DFT results

1. Hf2Ti3N4 (space group #164): revTPSS net moment 0.0 μB/atom
2. AlTi3N4 (space group #221): r2SCAN+rVV10 net moment 0.0 μB/atom
3. K2SmF5 (space group Pnma): r2SCAN (remark: 4f moments left out) net moment 0.0 μB/atom
4. Co3Ir (space group #187): r2SCAN net moment 1.5 μB/atom